DFT results

GGA-PBE predicts that Hf1 Mo2 Ta1 in #225 has a G of 52.3 GPa and a tensile modulus of 144 GPa.
r²SCAN gives Cd2 Li2 Se3 in #115 (spin-restricted) a G of 19 GPa and a tensile modulus of 49 GPa.